DFT results

## bcc argon [Im-3m]
HSE06+D3 results
remark: doubtful
hole mass (harmonic mean over directions): 3.733 m_e

## wurtzite-stannite copper zinc silicon selenide
HSE12 results
calculated smallest direct gap: 2.078 eV
median energy of the optical transitions: 6.521 eV
expt.: smallest direct gap 2.35 eV (wurtz-stannite, 300 K)

## AlGaS2Se [Cm]
PBEsol results
shear modulus (Hill average): 20.94 GPa
Young's modulus (Hill average): 52.06 GPa
Poisson's ratio (Hill average): 0.243
longitudinal speed of sound in a polycrystal: 4.163 km/s
transverse speed of sound in a polycrystal: 2.426 km/s

## Mg-Hf-Y-Ag compound MgHfYAg [P4mm]
TM results
reflectance at 589 nm: 59.47 %
refractive index at 589 nm: 2.654
extinction coefficient at 589 nm: 3.583
refractive index at 193 nm: 1.078
extinction coefficient at 193 nm: 1.685